Simulation summary

PBEsol gives a (2 0 1)-oriented surface of Sc3Se2S2 (space group C2/m, #12) a work function of 4.21 eV.
r2SCAN gives a (0 1 3)-oriented surface of FeNbP (space group Pnma, #62) (spin-restricted) a work function of 4.20 eV.
r2SCAN gives the (101) surface of Cu7S4 (space group Pnma) a work function of 5.20 eV.
r2SCAN gives a (0 0 1)-oriented surface of Ti8C2N3 (space group C2/m, #12) a work function of 4.76 eV.
r2SCAN predicts that a (1 1 0)-oriented surface of Al3Ir2 (space group Immm, #71) has a work function of 4.84 eV.
r2SCAN predicts that a (2 0 -1)-oriented surface of TaP2 (space group C2/m, #12) has a work function of 5.30 eV.
r2SCAN gives a (2 2 1)-oriented surface of Cr3Si-type AlNb3 a work function of 3.91 eV.
r²SCAN+rVV10 gives a (2 1 1)-oriented surface of A15 OsMo3 (space group Pm-3n, #223) a work function of 4.52 eV.